Simulation summary

formula  symmetry  case  functional  remark  result
orthorhombic PuRuB4  #65  +1% uniaxial strain parallel to [010]  DFT (PBEsol)  not the ground state  longest distance from B to its first shell of neighbours 1.871 Å; mean transverse strain -0.195 %
orthorhombic GaBN2  #39  pressurized to 1 GPa  r2SCAN+rVV10  -  longest distance from B to its first shell of neighbours 1.470 Å; change in volume -2.263 %
monoclinic Ga2AlB2As5  #8  biaxially strained by -1% in the (010) plane  DFT (r2SCAN)  -  longest distance from B to its first shell of neighbours 2.215 Å; strain normal to the (010) plane 0.465 %
orthorhombic Mn3AlB4  #47  biaxially strained by -2% in the (001) plane  DFT (PBEsol)  -  longest distance from B to its first shell of neighbours 1.741 Å; strain normal to the (001) plane 1.548 %